According to r2SCAN meta-GGA, In4S4TeSe in Imm2 (+4.5% shear strain between [010] and [001]) has a mean distance to the nearest neighbour of 2.511 Å, a shortest distance from Se to its first shell of neighbours of 2.535 Å and a longest distance from Se to its first shell of neighbours of 2.535 Å.

At the GFN1-xTB (tight binding) level, Ga2InN3 in I-4m2 (+3% strain applied along the [001] axis) shows an energy relative to the unstrained cell of 3.180 meV/atom and a uniaxial stress, positive in tension of 2.433 GPa.

According to r2SCAN meta-GGA, Zn4S3Te in R3m (uniaxially strained by -4.5% along [0001], zero transverse strain) has an energy relative to the unstrained cell of 18.72 meV/atom and a uniaxial stress, positive in tension of -6.260 GPa.

According to HSE06 hybrid DFT, SnCd2Zn3Te6 in P3m1 has a computed smallest direct gap of 1.612 eV.

At the r2SCAN meta-GGA level, AlAuI4 in I-4 (remark: doubtful) shows a hole mass (harmonic mean over directions) of 1.157 m_e.

According to MACE-MPA-0 (machine-learned potential), BaPt3 in R-3m (-3% uniaxial strain along [11-20]) has a lowest optical phonon at the zone centre (negative if imaginary) of 33.94 cm⁻¹.

At the HSE06 hybrid DFT level, VZrHf2N4 in P4mm (in the unit cell of Hf2ZrTiN4) shows a computed band gap of 0.00 eV.

At the mBEEF level, BaNi2Si in Pmmn shows a formation energy of -0.44 eV per atom.

At the DFT (PBEsol) level, K2CsH2F in Immm shows a volume of 24.3 Å³ per atom.

At the DFT (PBEsol) level, SnCdCuAgSe4 in I-4 shows a formation energy of -0.31 eV per atom.

According to r2SCAN meta-GGA, Hg2Mg2CsAs3 in Pmmm has a volume of 27.4 Å³ per atom.

At the r2SCAN meta-GGA level, Hf4AgN2S in P-6m2 shows a formation energy of -1.30 eV per atom.